At the DD-RSH-CAM level, PdO2 (#166) shows a calculated Eg (direct) of 3.677 eV.

According to vdW-DF3-opt2, K2Na2TiTe4 (C222) (+1% biaxial strain in the (100) plane) has a calculated Eg (direct) of 1.322 eV.

At the revPBE0 level, H2CdO2 (#8) (+1% biaxial strain in the (001) plane) shows a calculated Eg (direct) of 4.394 eV.

According to r²SCAN+D3(BJ), chalcopyrite CuAlSe2 (#122) has a calculated Eg (direct) of 1.501 eV. Measurements on it find a band gap of 2.67 eV (chalcopyrite).